Simulation summary

Within LAK on r2SCAN geometries, an O atom (bonded to 1 In and 3 Zn at 1.98 to 2.15 Å) in amorphous InGaZnO4 (defect-free, quenched sample 8) (remark: such values missed their lab check; a learned potential made the glass) is found to have a nuclear quadrupole coupling constant C_Q of ¹⁷O of -2.40 MHz. Within r2SCAN, an O atom (bonded to 1 In, 1 Ga and 1 Zn at 1.80 to 2.10 Å) in amorphous In-Ga-Zn oxide (In:Ga:Zn = 2:1:1) (defect-free, quenched sample 1) (remark: such values missed their lab check; a learned potential made the glass) is found to have a nuclear quadrupole coupling constant C_Q of ¹⁷O of 4.45 MHz and a quadrupolar asymmetry parameter ηQ of 0.57. Within r2SCAN, an O atom (bonded to 3 In and 1 Zn; 2.86 Å from the defect) at interstitial H (charge -1; as H on metal; nearest metals Ga at 1.8 Å, In at 1.8 Å, Zn at 2.9 Å, In at 3.0 Å and In at 3.3 Å) in amorphous In-Ga-Zn oxide (In:Ga:Zn = 3:1:2) (remark: such values missed their lab check; a learned potential made the glass; usually not the lowest form at this charge) is found to have a nuclear quadrupole coupling constant C_Q of ¹⁷O of 1.50 MHz and a quadrupolar asymmetry parameter ηQ of 0.49.